Computed values

According to RPBE, a stepped Ag(100) surface with a single Sn adatom at a close-packed step (remark: the same calculation in r2SCAN+rVV10 missed its lab check on metal adatoms) has an adsorption energy at the step's foot, from the free atom (negative if bound) of -2.871 eV.
According to r2SCAN+rVV10, a stepped V(110) surface with a single Bi adatom at a close-packed step (remark: this method missed its lab check on metal adatoms; the adatom is metastable, as it's lower once it enters or rearranges the surface) has an adsorption energy at the step's foot, from the free atom (negative if bound) of -4.630 eV.
According to PBEsol, a single In adatom at an A step (with a square microfacet) of Rh(111) (remark: the same calculation in r2SCAN+rVV10 missed its lab check on metal adatoms) has an adsorption energy at the step's foot, from the free atom (negative if bound) of -4.716 eV.
At the PBEsol level, a single Ag adatom at a B step (with a triangular microfacet) of Zn(0001) (remark: the same calculation in r2SCAN+rVV10 missed its lab check on metal adatoms) shows an adsorption energy at the step's foot, from the free atom (negative if bound) of -2.766 eV.
According to PBEsol, one adsorbed Al atom at an A-type step (square microfacet) of Al(111) with an alternating Al–Sb step edge (remark: the same calculation in r2SCAN+rVV10 missed its lab check on metal adatoms; the adatom is metastable, as it's lower once it enters or rearranges the surface; the added element's arrangement is assumed) has an adsorption energy at the step's foot, from the free atom (negative if bound) of -3.434 eV.
According to PBEsol, one Ir adatom at the triangular-microfaceted B step of the Pd(111) surface (remark: the same calculation in r2SCAN+rVV10 missed its lab check on metal adatoms; the adatom is metastable, as it's lower once it enters or rearranges the surface; the program warned about an electronic state) has an adsorption energy at the step's foot, from the free atom (negative if bound) of -6.388 eV.
According to RPBE, a single Nb adatom at an A step (with a square microfacet) of Cu(111) (remark: the same calculation in r2SCAN+rVV10 missed its lab check on metal adatoms; the adatom is metastable, as it's lower once it enters or rearranges the surface) has an adsorption energy at the step's foot, from the free atom (negative if bound) of -3.959 eV.